## SrGaSn (10-14) surface (space group P6_3/mmc), outermost layer Ga, subsurface Sn
DFT-r2SCAN results
E_surf: 0.6 J m-2

## Ru4Al3B2 (100) surface (space group P4/mmm), outermost layer half a layer of Ru2Al, subsurface Al
DFT-r2SCAN results
E_surf: 2.3 J m-2

## HgCN2 (010) surface (space group P2_1/c), outermost layer CN2, subsurface Hg
r2SCAN+rVV10 results
E_surf: 0.6 J m-2

## Mo2N (101) surface (space group I4_1/amd), outermost layer MoN, subsurface Mo
DFT-r2SCAN results
E_surf: 2.3 J m-2

## K2B12F12 (011) surface (space group C2/c), outermost layer F (out of B2F), subsurface half a layer of F, F (out of 3 F), B, B, BF, F, 2 F (out of 3 F), half a layer of F, 2 B (out of B2F) and BF
DFT-r2SCAN results
E_surf: 0.1 J m-2

## ScAu4 (101) surface (space group I4/m), outermost layer Au, subsurface Au and Sc
DFT-r2SCAN results
E_surf: 1.5 J m-2

## C15 CaPt2 (100) surface (space group Fd-3m), outermost layer half a layer of Pt, subsurface Ca
DFT-r2SCAN results
E_surf: 1.4 J m-2

## SrZnPF (102) surface (space group P4/nmm), outermost layer ZnF, subsurface SrP
DFT-r2SCAN results
E_surf: 0.6 J m-2

## D019 Fe3Ga (space group P63/mmc), (10-11) surface, ending in 2 Fe over FeGa
DFT-r2SCAN results
E_surf: 2.1 J m-2

## Sc2CrF8 (111) surface (space group C2/m), outermost layer F, subsurface F and F
r2SCAN+U results
E_surf: 0.3 J m-2

## Ag3SeF2 (space group Immm), (001) surface, ending in half a plane of AgSe over AgF
DFT-r2SCAN results
E_surf: 0.5 J m-2

## Ba2IrPtIn4 (010) surface (space group Amm2), outermost layer Ba2IrPtIn4, subsurface Ba2IrPtIn4
DFT-r2SCAN results
E_surf: 0.9 J m-2

## Ca4MgSe5 (10-17) surface (space group R-3m), outermost layer half a layer of Se, subsurface Ca, Se, Ca, Se and Mg
r2SCAN+rVV10 results
E_surf: 0.7 J m-2

## Hf (10-11) surface (space group P6/mmm), outermost layer Hf, subsurface Hf and Hf
DFT-r2SCAN results
E_surf: 2.0 J m-2

## CuNb3O8 (10-1) surface (space group P2_1/c), outermost layer 4 O, subsurface Nb
DFT-r2SCAN results
E_surf: 0.9 J m-2

## Tb4Fe3B6 (001) surface (space group C2/m), outermost layer half a layer of Fe, subsurface 2 Tb
DFT-r2SCAN results
E_surf: 1.1 J m-2

## PbNiF6 (10-11) surface (space group R-3), outermost layer half a layer of Ni, subsurface F
r2SCAN+U results
E_surf: 0.7 J m-2

## SnSiF6 (111) surface (space group Fm-3m), outermost layer half a layer of Sn, subsurface 3 F
DFT-r2SCAN results
E_surf: 0.1 J m-2

## LiCaSi2 (102) surface (space group Pnma), outermost layer Ca, subsurface Ca and Li
DFT-r2SCAN results
E_surf: 0.7 J m-2

## K2Na2IrO4 (space group P21/c), (10-2) surface, ending in K over Na
DFT-r2SCAN results
E_surf: 0.5 J m-2

## ZrRh (space group Pnma), (100) surface, ending in Rh over Zr
DFT-r2SCAN results
E_surf: 2.0 J m-2

## D0a MoNi3 (100) surface, outermost layer MoNi3, subsurface MoNi3
DFT-r2SCAN results
E_surf: 2.5 J m-2

## Ca2InN (001) surface (space group Cmcm), outermost layer Ca2InN, subsurface Ca2InN
DFT-r2SCAN results
E_surf: 0.7 J m-2

## alpha-SnS (101) surface (space group Pnma), outermost layer Sn, subsurface Sn and S
r2SCAN+rVV10 results
E_surf: 0.4 J m-2

## SrBr2·H2O (100) surface (space group Pnma), outermost layer Br, subsurface BrH
DFT-r2SCAN results
E_surf: 0.1 J m-2

## Sr2PtGe (10-1) surface (space group P2_1/m), outermost layer Sr, subsurface Sr and PtGe
DFT-r2SCAN results
E_surf: 0.5 J m-2

## TiRuO4 (100) surface (space group Cmmm), outermost layer O, subsurface TiRuO2
DFT-r2SCAN results
E_surf: 1.1 J m-2

## NbO2 (100) surface (space group P2_1/c), outermost layer O, subsurface Nb
DFT-r2SCAN results
E_surf: 1.2 J m-2

## Hg4SeS3 (010) surface (space group Pmn2_1), outermost layer Hg2S2, subsurface Hg2SeS
r2SCAN+rVV10 results
E_surf: 0.3 J m-2

## B1 SrSe (210) surface, outermost layer half a layer of SrSe, subsurface SrSe
r2SCAN+rVV10 results
E_surf: 0.8 J m-2

## Ca2In (101) surface (space group Pnma), outermost layer In, subsurface Ca and Ca
DFT-r2SCAN results
E_surf: 0.7 J m-2

## ErMoB4 (space group Pbam), (211) surface, ending in Mo2B7 over Er2B
DFT-r2SCAN results
E_surf: 2.5 J m-2